Computed values

When CF3 adsorbed on Ru(0001) is calculated with rev-vdW-DF2 (remark: this method missed its lab check), the reaction energy to form it from the gases HF, CH₄ and H₂ is 2.12 eV. When low-density a-InGaZnO₄ (5.24 g/cm³) with interstitial Cl (mean over sites, Fermi level at the conduction band minimum, against ½Cl2) is calculated with r²SCAN (remark: a learned potential made the glass; not checked against measurements), the ΔE_f (charge -1) is -1.46 eV. When atomic B on Mo(110) is calculated with optB88-vdW//rev-vdW-DF2 (remark: the same calculation in rev-vdW-DF2 missed its lab check), the formation energy (reference species: BH₃(g), H₂(g)) is -0.84 eV.